DFT results

compound & symmetry & method & remark & energy of mixing from FeTe2 and FeS2 in the Pa-3 structure [meV/atom] \\
\hline
Fe$_{4}$STe$_{7}$ & R3, rhombohedral & GGA-PBEsol & doubtful: it includes the strain energy of another functional's geometry & 68.91 \\